{"compound": "Mn2O3", "space_group": "R-3", "experiment": "Mn2O3 (phase not stated): density 4.8 g/cm³, cohesive energy 2267.9 kJ/mol, or 4.701 eV per atom (298 K)", "method": "DFT-PBE", "mass density [g/cm^3]": 5.20, "energy relative to competing phases [meV/atom]": 25, "cohesion energy [eV atom⁻¹]": 5.06}
{"compound": "trigonal LiCoC2O6", "space_group": "P-31c", "system": "NM calculation", "method": "DFT-r2SCAN", "mass density [g/cm^3]": 3.55, "cohesion energy [eV atom⁻¹]": 5.41}
{"compound": "rhombohedral potassium metaantimonate (KSbO3)", "space_group": "R-3", "method": "r2SCAN+rVV10", "mass density [g/cm^3]": 4.57, "energy relative to competing phases [meV/atom]": 12, "cohesion energy [eV atom⁻¹]": 4.29}
{"compound": "cubic FeCuRb2Cl6", "space_group": "Fm-3m", "method": "r2SCAN+U+rVV10", "mass density [g/cm^3]": 3.57}